Simulation summary

## HgPd2Ca2 (space group Immm, orthorhombic)
r2SCAN meta-GGA results
ρ × λ (worst axis): 19.7 ×10⁻¹⁶ Ω m²

## MgAg2Zn (space group Imm2)
r2SCAN meta-GGA results
ρ × λ (worst axis): 16.6 ×10⁻¹⁶ Ω m²

## PtLa6P2S3 (space group C2/m, monoclinic)
r2SCAN+rVV10 results
ρ × λ (worst axis): 47.8 ×10⁻¹⁶ Ω m²
degree of transport spin polarisation: 2 %

## BaCuF6 (space group R-3m)
r2SCAN meta-GGA results
ρ × λ (worst axis): 48.7 ×10⁻¹⁶ Ω m²
degree of transport spin polarisation: 100 %